Computed values

## amorphous In-Ga-Zn oxide (In:Ga:Zn = 5:1:6), O atom (neighbours Ga at 1.85 Å (which has 4 O), Zn at 1.97 Å (4 O), Zn at 2.10 Å (4 O), In at 2.24 Å (6 O); 3.59 Å from the defect) at an O vacancy (charge 0; the missing O was bonded to 2 In and 2 Zn; nearest metals In at 1.8 Å, In at 1.9 Å, Zn at 2.0 Å, Zn at 2.6 Å and Ga at 3.7 Å), 1 eV broadening, energy scale calibrated to ZnO's measured peak
r2SCAN with half a core hole results
remark: such values missed their lab check; a learned potential made the glass
oxygen K-edge photoabsorption onset (defined by σ reaching 0.25 Mb): 532.31 eV
E_centroid (O K-edge XAS, 528–548 eV): 538.88 eV
E_peak (O K-edge XAS, peak 1 of 3): 535.9 eV
energy of the 2nd of 3 peaks in the O K-edge XANES: 537.8 eV
energy position of peak 3 of 3 in the O K-edge absorption spectrum: 545.1 eV